Calculated properties

At the PBE+D3(BJ) level, VSnSe4 (vanadium tin selenide) (space group P2/m, #10) (uniaxially strained by +3.6% along [001]) shows a maximum distance from V to its first-shell neighbors of 2.515 angstrom and a mean ε_trans of -1.309 %.